We ran binary-encounter-Bethe (BEB) theory on G0W0 levels//ωB97X-D3(BJ) on gaseous Cu(acac)(NH3) (name: (acetylacetonato)(ammine)copper) (remark: not checked against measurements) and found that its peak total electron-impact ionization cross section is 24.5 Å² and its electron energy at the peak of the ionization cross section is 85 eV.
When gaseous GeH2(NMe3) (name: dihydrido(trimethylamine)germanium) is calculated with binary-encounter-Bethe (BEB) theory on G0W0 levels//ωB97X-D3(BJ) (remark: this method missed its lab check), the peak total electron-impact ionization cross section is 16.6 Å².
We ran binary-encounter-Bethe (BEB) theory on G0W0 levels//ωB97X-D3(BJ) on gaseous Cu(O2CH)2 (name: bis(formato)copper) (remark: not checked against measurements) and found that its peak total electron-impact ionization cross section is 12.9 Å² and its electron energy at the peak of the ionization cross section is 104 eV.
When gaseous Ga(CF3) (name: (trifluoromethyl)gallium) is calculated with binary-encounter-Bethe (BEB) theory on G0W0 levels//ωB97X-D3(BJ) (remark: this method missed its lab check), the peak total electron-impact ionization cross section is 8.48 Å².
When gaseous BCl3(NCMe) (name: (acetonitrile)trichloroboron) is calculated with binary-encounter-Bethe (BEB) theory on G0W0 levels//ωB97X-D3(BJ) (remark: this method missed its lab check), the peak total electron-impact ionization cross section is 19.1 Å².
When gaseous WF3(NH2) (name: amidotrifluorotungsten) is calculated with binary-encounter-Bethe (BEB) theory on G0W0 levels//ωB97X-D3(BJ) (remark: not checked against measurements), the peak total electron-impact ionization cross section is 10.9 Å² and the electron energy at the peak of the ionization cross section is 95 eV.
When gaseous AlCl(NEt2) (name: chloro(diethylamido)aluminium) is calculated with binary-encounter-Bethe (BEB) theory on Hartree-Fock orbitals with an ωB97M-V threshold (remark: this method missed its lab check), the peak total electron-impact ionization cross section is 18.8 Å².
We ran binary-encounter-Bethe (BEB) theory on G0W0 levels//ωB97X-D3(BJ) on gaseous PO(OH) (name: hydroxooxophosphorus) (remark: this method missed its lab check) and found that its peak total electron-impact ionization cross section is 6.34 Å².
When gaseous PH2(SiH3) (name: (silyl)phosphine) is calculated with binary-encounter-Bethe (BEB) theory on G0W0 levels//ωB97X-D3(BJ) (remark: this method missed its lab check), the peak total electron-impact ionization cross section is 9.42 Å².
We ran binary-encounter-Bethe (BEB) theory on G0W0 levels//ωB97X-D3(BJ) on gaseous SiEt3Cl (name: chlorotriethylsilane) (remark: this method missed its lab check) and found that its peak total electron-impact ionization cross section is 25.0 Å².
We ran binary-encounter-Bethe (BEB) theory on G0W0 levels//ωB97X-D3(BJ) on gaseous Hf(iPr)Cl3 (name: trichloro(isopropyl)hafnium) (remark: not checked against measurements) and found that its peak total electron-impact ionization cross section is 23.2 Å² and its electron energy at the peak of the ionization cross section is 70 eV.
We ran binary-encounter-Bethe (BEB) theory on G0W0 levels//ωB97X-D3(BJ) on gaseous B(iPr)Cl2 (name: dichloro(isopropyl)borane) (remark: this method missed its lab check) and found that its peak total electron-impact ionization cross section is 17.2 Å².
We ran binary-encounter-Bethe (BEB) theory on Hartree-Fock orbitals with an ωB97M-V threshold on gaseous SiH3(OH) (name: silanol) (remark: this method missed its lab check) and found that its peak total electron-impact ionization cross section is 5.76 Å².
We ran binary-encounter-Bethe (BEB) theory on G0W0 levels//ωB97X-D3(BJ) on gaseous As(NMe2) (name: (dimethylamido)arsenic) (remark: this method missed its lab check; a ground state's spin is unsure) and found that its peak total electron-impact ionization cross section is 12.9 Å².
When gaseous SnCl(NMe2)2 (name: chlorobis(dimethylamido)tin) is calculated with binary-encounter-Bethe (BEB) theory on Hartree-Fock orbitals with an ωB97M-V threshold (remark: this method missed its lab check; its ionization threshold is unsure), the peak total electron-impact ionization cross section is 22.2 Å².
When gaseous TeBr3 (name: tellurium tribromide) is calculated with binary-encounter-Bethe (BEB) theory on G0W0 levels//ωB97X-D3(BJ) (remark: this method missed its lab check), the peak total electron-impact ionization cross section is 18.5 Å².
When gaseous Mo(OH)4 (name: tetrahydroxomolybdenum) is calculated with binary-encounter-Bethe (BEB) theory on G0W0 levels//ωB97X-D3(BJ) (remark: not checked against measurements), the peak total electron-impact ionization cross section is 13.7 Å² and the electron energy at the peak of the ionization cross section is 88 eV.
When gaseous Sn(nBu)Cl3 (name: butyltrichlorotin) is calculated with binary-encounter-Bethe (BEB) theory on G0W0 levels//ωB97X-D3(BJ) (remark: this method missed its lab check), the peak total electron-impact ionization cross section is 25.1 Å².
We ran binary-encounter-Bethe (BEB) theory on Hartree-Fock orbitals with an ωB97M-V threshold on gaseous PCl2Br (name: bromodichlorophosphine) (remark: this method missed its lab check) and found that its peak total electron-impact ionization cross section is 12.8 Å².
We ran binary-encounter-Bethe (BEB) theory on G0W0 levels//ωB97X-D3(BJ) on gaseous BH2(NHtBu) (name: (tert-butylamino)borane) (remark: this method missed its lab check) and found that its peak total electron-impact ionization cross section is 16.5 Å².
We ran binary-encounter-Bethe (BEB) theory on Hartree-Fock orbitals with an ωB97M-V threshold on gaseous SiF(OH) (name: fluoro(hydroxo)silicon) (remark: this method missed its lab check) and found that its peak total electron-impact ionization cross section is 5.35 Å².
When gaseous ZrF3(NMe2) (name: (dimethylamido)trifluorozirconium) is calculated with binary-encounter-Bethe (BEB) theory on G0W0 levels//ωB97X-D3(BJ) (remark: not checked against measurements), the peak total electron-impact ionization cross section is 15.4 Å² and the electron energy at the peak of the ionization cross section is 92 eV.
When gaseous ZrCl3(OSiH3) (name: trichloro(siloxo)zirconium) is calculated with binary-encounter-Bethe (BEB) theory on G0W0 levels//ωB97X-D3(BJ) (remark: not checked against measurements), the peak total electron-impact ionization cross section is 19.7 Å² and the electron energy at the peak of the ionization cross section is 71 eV.
When gaseous SiMe2(OH)2 (name: dihydroxydimethylsilane) is calculated with binary-encounter-Bethe (BEB) theory on G0W0 levels//ωB97X-D3(BJ) (remark: this method missed its lab check), the peak total electron-impact ionization cross section is 13.2 Å².
When gaseous Si(iPr)4 (name: tetraisopropylsilane) is calculated with binary-encounter-Bethe (BEB) theory on Hartree-Fock orbitals with an ωB97M-V threshold (remark: this method missed its lab check), the peak total electron-impact ionization cross section is 36.1 Å².
We ran binary-encounter-Bethe (BEB) theory on G0W0 levels//ωB97X-D3(BJ) on gaseous InI2 (name: indium diiodide) (remark: this method missed its lab check) and found that its peak total electron-impact ionization cross section is 15.7 Å².
We ran binary-encounter-Bethe (BEB) theory on G0W0 levels//ωB97X-D3(BJ) on gaseous Pd(OH) (name: hydroxopalladium) (remark: not checked against measurements) and found that its peak total electron-impact ionization cross section is 9.39 Å² and its electron energy at the peak of the ionization cross section is 82 eV.
We ran binary-encounter-Bethe (BEB) theory on G0W0 levels//ωB97X-D3(BJ) on gaseous Ga(OEt)2 (name: diethoxogallium) (remark: this method missed its lab check) and found that its peak total electron-impact ionization cross section is 18.5 Å².
We ran binary-encounter-Bethe (BEB) theory on G0W0 levels//ωB97X-D3(BJ) on gaseous MoCp(allyl)(CO) (name: (allyl)(carbonyl)(cyclopentadienyl)molybdenum) (remark: not checked against measurements; a ground state's spin is unsure) and found that its peak total electron-impact ionization cross section is 30.7 Å² and its electron energy at the peak of the ionization cross section is 71 eV.
We ran binary-encounter-Bethe (BEB) theory on G0W0 levels//ωB97X-D3(BJ) on gaseous SbH2F (name: fluorodihydridoantimony) (remark: this method missed its lab check) and found that its peak total electron-impact ionization cross section is 6.15 Å².
We ran binary-encounter-Bethe (BEB) theory on G0W0 levels//ωB97X-D3(BJ) on gaseous Si(vinyl)F2 (name: difluoro(vinyl)silicon) (remark: this method missed its lab check) and found that its peak total electron-impact ionization cross section is 9.76 Å².
When gaseous Al(O2CH) (name: (formato)aluminium) is calculated with binary-encounter-Bethe (BEB) theory on G0W0 levels//ωB97X-D3(BJ) (remark: this method missed its lab check), the peak total electron-impact ionization cross section is 8.16 Å².